First-principles data

compound	case	method	remark	average inverse relaxation time for phonon-defect scattering at 2 THz (force-constant change ΔK only) [ns⁻¹]	average inverse relaxation time for phonon-defect scattering at 3 THz (force-constant change ΔK only) [ns⁻¹]	average inverse relaxation time for phonon-defect scattering at 4 THz (force-constant change ΔK only) [ns⁻¹]	average inverse relaxation time for phonon-defect scattering at 6 THz (force-constant change ΔK only) [ns⁻¹]	average inverse relaxation time for phonon-defect scattering at 8 THz (force-constant change ΔK only) [ns⁻¹]	average inverse relaxation time for phonon-defect scattering at 12 THz (force-constant change ΔK only) [ns⁻¹]
wurtzite AlN	substitutional Co on the Al site, q = +1, S = 5/2, without phonon–carrier scattering, n_def = 1×10²⁰ cm⁻³	HSE06 (partly with r2SCAN force constants) + T-matrix and Boltzmann transport	the same calculation in r2SCAN missed its lab check on dopants that give free carriers; the defect's scattering is probably a little low; leaves out scattering by the defect's spin or reorientation	0.082	0.38	1.1	4.8	23	39